First-principles data

* orthorhombic Al₃W₃Nb₂TaTi₃ (space group Imm2): N12 (remark: without LO-TO splitting) top optical phonon 407 cm-1